First-principles data

| formula | space group | functional | direct-transition absorption onset at α = 1 × 10⁴ cm⁻¹ [eV] | calculated offset of the absorption onset above the band gap [eV] | direct-transition absorption onset at α = 10 × 10⁴ cm⁻¹ [eV] | direct-transition absorption coefficient α(589 nm) [per μm] | theoretical maximum power conversion efficiency of a 0.5 μm thick solar cell from direct absorption [%] |
|---|---|---|---|---|---|---|---|
| monoclinic AgPu(SO<sub>4</sub>)<sub>2</sub> | C2/m, No. 12 | r2SCAN shifted to the HSE06 gap | 4.72 | 1.00 | 6.69 | 0.00 | 0.0 |
| monoclinic Sr(SH)Cl | C2/m, No. 12 | r2SCAN+rVV10 shifted to the HSE06 gap | 5.27 | 0.21 | 5.75 | 0.00 | 0.0 |
| triclinic Na<sub>2</sub>Mg(SO<sub>3</sub>)<sub>2</sub>·2H<sub>2</sub>O | P-1, No. 2 | r2SCAN+rVV10 shifted to the HSE06 gap | 6.67 | 0.03 | 6.97 | 0.00 | 0.0 |
| orthorhombic MgAlON | Pca2<sub>1</sub>, No. 29 | r2SCAN shifted to the HSE06 gap | 4.44 | 0.11 | 5.67 | 0.00 | 0.0 |